At the HSE06 level, the orthorhombic zinc tin nitride(100) surface [Pna2_1, orthorhombic] (8.8 Å thick layer) shows an ionization energy of 5.56 eV. At the HSEsol level, BaPdS2 [Cmcm] shows a calculated smallest direct gap of 1.437 eV. According to HSE06, the (001) surface of Ti2ZnO [Cmcm] (8.2 Å film) has a calculated band gap of 0.00 eV. At the HISS+SOC level, the tetragonal LaPdSb2(100) surface [P4/nmm, tetragonal] (6.7 Å thick layer) shows a density of states within about 0.2 eV of the Fermi level of 0.523 states/eV per atom. At the N12 level, the V_I^{0} defect (next to 2 Ga and 1 Y) in monoclinic YGaI4 [C2/m, monoclinic] (simulation box of 36 atoms) (remark: doubtful) shows a net spin moment of the cell of 0.996 μB. According to HSE06, monoclinic ordered Zr2FePtSb1.5As0.5 [C2, monoclinic] has a formation energy of -0.76 eV/atom. According to PBEsol, orthorhombic Ra2AuO3 [Immm, orthorhombic] has an elastic Debye temperature of 228.3 K. At the SevenNet-l3i5 (machine-learned potential) level, the (10-10) surface of MgPb2S2Se [P-3m1] (14.0 Å film) shows a surface energy of 0.30 J/m2. According to HSE06, the (110) surface of Hf3Se4 [C2/m] (13.7 Å film) (remark: doubtful: it includes the strain energy of another functional's geometry) has a surface energy of 0.76 J/m2. At the r²SCAN+SOC level, the monoclinic Sc5AsTe5(100) surface [C2/m, monoclinic] (6.0 Å thick layer) (remark: doubtful: it includes the strain energy of another functional's geometry) shows a surface energy of 1.00 J/m2. At the AM05 level, monoclinic ordered ZnSiP1.5Sb0.5 [C2, monoclinic] (remark: doubtful: it includes the strain energy of another functional's geometry) shows a formation energy of -0.18 eV/atom. At the PET-OMat-S (machine-learned potential) level, the L12 MnNi3(311) surface (4.2 Å thick layer) shows a surface energy of 2.41 J/m2. According to PBEsol, orthorhombic LiRaAgAs2 [F222, orthorhombic] has a density of states within about 0.4 eV of the Fermi level of 0.254 states/eV per atom, a shear modulus (Hill average) of 34.13 GPa, a Young's modulus (Hill average) of 84.65 GPa, a Poisson's ratio (Hill average) of 0.240, a longitudinal speed of sound in a polycrystal of 3.733 km/s and a transverse speed of sound in a polycrystal of 2.184 km/s. At the HSEsol+SOC level, the cubic LaIrGe(001) surface [P2_13, cubic] (9.7 Å thick layer) (remark: doubtful: it includes the strain energy of another functional's geometry) shows a surface energy of 1.46 J/m2. According to PBEsol, the orthorhombic EuIrSn2(010) surface [Cmcm, orthorhombic] (5.5 Å thick layer) has a spin polarisation near the Fermi level of 54.25 % and a largest spin moment on one atom of 6.795 μB. According to SevenNet-0 (machine-learned potential), orthorhombic Sr3Sn5 [Cmcm, orthorhombic] has a shear modulus (Hill average) of 7.50 GPa, a Young's modulus (Hill average) of 20.59 GPa, a Poisson's ratio (Hill average) of 0.372, a longitudinal speed of sound in a polycrystal of 2.588 km/s, a transverse speed of sound in a polycrystal of 1.167 km/s and an elastic Debye temperature of 123.1 K. According to PET-OMat-S (machine-learned potential), Y2ZrN3 [P-3m1] (remark: without LO-TO splitting) has a highest zone-center phonon frequency of 493 cm-1. At the r²SCAN level, the Sb_Au^{0} defect (site 2 of 2) in monoclinic Au3In2Sb [C2/m, monoclinic] (simulation box of 36 atoms) shows a density of states within about 0.4 eV of the Fermi level of 0.359 states/eV per atom. According to PBEsol, the Al_Rh^{0} defect (site 1 of 2) in orthorhombic Rh3CuAl4 [Pmmm, orthorhombic] (simulation box of 32 atoms) has a density of states within about 0.4 eV of the Fermi level of 0.355 states/eV per atom. According to PBEsol, the rhombohedral VCoSi(11-20) surface [R-3m, rhombohedral] (5.6 Å thick layer) has a surface energy of 2.27 J/m2. At the r²SCAN level, the Se_Sb defect in rhombohedral In5NAs3Sb [R3m, rhombohedral] (1 out of 4) shows a density of states within about 0.4 eV of the Fermi level of 0.072 states/eV per atom. At the PBEsol level, the Ca_Y defect (12-fold site) in monoclinic Y3Cu4Si4 [C2/m, monoclinic] (1 out of 9) shows a density of states within about 0.4 eV of the Fermi level of 0.290 states/eV per atom. According to PBEsol, a neutral In vacancy (4-fold site) in LaPdAg2In4 [R-3m] (32-atom cell) has a density of states within about 0.4 eV of the Fermi level of 0.445 states/eV per atom. At the SOGGA level, the Ag_Ir defect in rhombohedral LaIrNi2 [R3m, rhombohedral] (1 out of 8) shows a density of states within about 0.4 eV of the Fermi level of 0.900 states/eV per atom. According to SevenNet-0 (machine-learned potential), Bi substituting for S in MgZn3S4 [P-43m] (1 in 16) has a substitution energy of 3.18 eV. According to r²SCAN, the Hf_Bi^{0} defect in orthorhombic CuBiHfS4 [Imma, orthorhombic] (relative to the pure elements, supercell of 28 atoms) has a formation energy of -3.65 eV. According to r²SCAN, the Cl_O defect (site 3 of 4) in monoclinic Ba2VO4 [P2_1/c, monoclinic] (1 out of 16) has a substitution energy of 2.58 eV. According to HSE06, a (100)-cut slab of YHfSb (roughly 8 angstroms thick, using the ordered phase's crystallographic axes, outermost yttrium atoms replaced by scandium) has a calculated band gap of 0.00 eV. According to PBEsol, rhombohedral LaPdAuIn [R3m, rhombohedral] has a volume of 22.3 Å³/atom. According to PBEsol, the (10-10) surface of ScNiSn [P-62m] (12.3 Å film) has a surface energy of 1.64 J/m2. At the HSE06 level, Ta3Au2 [I4/mmm] (remark: doubtful: it includes the strain energy of another functional's geometry) shows a formation energy of -0.18 eV/atom. According to HISS, the orthorhombic KLiO(001) surface [Cmce, orthorhombic] (12.8 Å thick layer) (remark: doubtful: it includes the strain energy of another functional's geometry) has a surface energy of 0.89 J/m2.